Simulation summary

When half-Heusler ErNiSb in F-43m is calculated with mBEEF, the net spin moment is 0.98 μB per atom.
When Ni5PdCo2(11-20) surface in R3m, no. 160 (5.0 Å film) is calculated with DFT-r2SCAN, the net spin moment is 1.05 μB per atom.
We ran N12 on a neutral Cl-on-I antisite in NaCuClI in P3m1 (36-atom cell, from the pure elements) (remark: doubtful: it includes the strain energy of another functional's geometry) and found that its ΔE_f is -0.50 eV.
When a 2D sheet of Sn3NbS8 in C2/m, no. 12 (1 layer) is calculated with DFT-r2SCAN (remark: doubtful: it includes the strain energy of another functional's geometry), the heat of formation is -0.63 eV per atom.
We ran r2SCAN+rVV10 on Ge_O (site 2 of 2) in ramsdellite TiO2 (1 in 16) and found that its total spin moment per cell is 2 μB and its largest on-site spin moment is 0.403 μB.
We ran DFT-r2SCAN on a neutral S vacancy (5-fold site) in Ba6ZrS8 in Fm-3m (30-atom cell) (remark: doubtful: the moment doesn't fit the electron count, so bands are partly filled on this k-mesh) and found that its total spin moment per cell is 1.387 μB and its largest on-site spin moment is 0.138 μB.
We ran PBEsol+DMFT on Mn substituting for Co in Ir2Co in C2/m (16.7% Mn) and found that its largest long-lived d-shell local moment in the paramagnetic state is 1.761 μB and its largest unscreened (instantaneous) d-shell local moment is 2.631 μB.
We ran r2SCAN+D3(BJ) on Sc3YCNS2 in C2/m, no. 12 and found that its volume per atom is 15.5 Å^3/atom.